When MoTa2V3C3 [P3m1] is calculated with r2SCAN, the phonon-induced electrical resistivity parallel to the basal plane at 300 K is 29.88 μΩ·cm, the ρ_c (phonon-limited, 300 K) is 21.81 μΩ·cm, the electron-phonon coupling parameter is 0.362 and the mean free path of electrons at 300 K is 7.794 nm.

When Ga2SnS [I-42d] is calculated with PET-MAD-S 1.6 (machine-learned potential), the VRH shear modulus G is 21.63 GPa, the E_VRH is 56.22 GPa, the single-crystal elastic constant C11 is 62.88 GPa, the single-crystal elastic constant C12 is 41.64 GPa, the single-crystal elastic constant C13 is 34.19 GPa and the single-crystal elastic constant C33 is 75.44 GPa.

We ran PBEsol on Cd3SSe2 [Cm] and found that its highest Γ-point phonon frequency of the simulation cell is 268.8 cm-1.

We ran r2SCAN+D3(BJ) on NaLi3Be2S4 [Cm] and found that its theoretical minimum vertical band gap is 4.722 eV.